Compound, Space group, Case, Functional, Remark, Result
"a Si dangling bond (backed by one Ge, one O and one Si) near the interface of HfO2/SiO2 on Si0.75Ge0.25(001) strained to Si", -, "0.6 Å into the Si0.75Ge0.25 from interface 1, the upper (001) face of Si0.75Ge0.25 against SiO2, total charge 0, reaction: Si• + H2S → Si-SH + H", HSE06 hybrid DFT, "one path at one site in one model; the released atom ends up bonded, not free; an end point may not be fully relaxed; more than one step, with one saddle converged; the path dips below its end; not checked against measurements", reverse barrier 0.33 eV
substitutional W at the Co site 0.1 Å below the Co/Si-terminated CoSi(100) surface, -, -, BEEF-vdW on rescaled rev-vdW-DF2 geometries, the same calculation in rev-vdW-DF2 missed its lab check on pure metals; the clean slab may be magnetic, "E_sub (W from W(s), Co to FM Co(s)) 2.06 eV"
aqueous-phase reaction of water with SiH2(OH)–OSiH3 (hydrogen silsesquioxane cluster model) that breaks the Si–O bond, -, "3 additional explicit water molecules, pure water, associative mechanism", DLPNO-CCSD(T)/CBS//B3LYP-D4 plus ωB97M-V/SMD solvation, this method missed its lab check; the change with temperature is unreliable, per-bond log10 TST rate (rate in s⁻¹) in water alone at T = 80 °C -2.6; per-bond log10 TST rate (rate in s⁻¹) in water alone at T = 160 °C -1.4
dissociation of adsorbed SiHOH into adsorbed SiOH and adsorbed H on the Ru/Si-terminated (110) surface of CsCl-type RuSi, -, -, RPBE//rev-vdW-DF2, not checked against measurements, "reaction energy E_rxn, non-interacting separate adsorbates -0.05 eV"
the reaction Mo((CH3)3CN)2(N(CH3)2)2(g) + 8 H2O(g) → Mo(s) + 2 CH3C(CH2)CH3(g) + 4 CO2(g) + 15 H2(g) + 2 N2(g), -, -, rev-vdW-DF2, "this method missed its lab check, putting depositions too far uphill", "ΔE_elec of reaction 7.37 eV; Gibbs reaction energy at 200 °C, all gases at 1 bar each -3.85 eV; Gibbs reaction energy at 300 °C, all gases at 1 bar each -5.56 eV; Gibbs reaction energy at 400 °C, all gases at 1 bar each -7.30 eV"
amorphous In-Zn oxide (In:Zn = 5:1), -, "O atom (bonded to 3 In; 3.28 Å from the defect) at interstitial H (charge +1; as a hydroxyl; nearest metals In at 2.6 Å, In at 2.7 Å, In at 2.7 Å, In at 2.8 Å and In at 3.0 Å)", r2SCAN meta-GGA, "not checked against measurements; a learned potential made the glass; without the cell's charged background, about 0.2 eV higher per unit of positive charge; with the core hole its sign may differ", O 1s BE shift (initial state only) vs. mean O BE of the defect-free film 0.03 eV; defect-induced initial-state shift in the O 1s binding energy of the same atom 0.09 eV
amorphous SiO2 with an amorphous HfO2 overlayer (model #2), -, O atom (bonded to 3 Hf at 1.95 to 2.25 Å; 4.6 Å into the amorphous HfO2 from the interface) in a stack, HSE06 hybrid DFT, one small model of the interface, ground-state intrinsic atomic orbital (IAO) charge on the oxygen atom -0.77 e
Sc2Rh5GaB2, "P4/mbm, No. 127", r2SCAN-relaxed structure, r2SCAN + Boltzmann transport with a constant mean free path, this method missed its lab check; so anisotropic that a polycrystal's value can lie far from the mean, apparent carrier concentration from the magnitude of the mean Hall coefficient at 295 K 0.469 ×10²² cm⁻³; 295 K Hall mobility per nm of MFP 4.59 cm²/Vs